crystal & symmetry & case & functional & remark & activation energy of diffusion at a fixed vacancy concentration [eV] \\
\hline
ruthenium aluminide & Pm-3m & nickel diffusing by the vacancy mechanism, replacing ruthenium, with a ruthenium-site vacancy as its partner & PBEsol on r2SCAN geometries & the same calculation in r2SCAN missed its lab check & 2.35 \\
molybdenum monocarbide & P-6m2 & ruthenium diffusing by the vacancy mechanism, replacing carbon, with a carbon-site vacancy as its partner & r2SCAN & this method missed its lab check; may not be converged with the cell's size; an upper bound & 1.78 \\
NiAl & Pm-3m & Ta migration by the vacancy mechanism, on Ni's site, paired with a vacancy of Ni & r2SCAN & this method missed its lab check; an upper bound & 2.65 \\
pentatitanium trisilicide & P6$_3$/mcm & aluminum diffusing by the vacancy mechanism, replacing titanium, with a titanium-site vacancy as its partner & r2SCAN & this method missed its lab check & 2.47 \\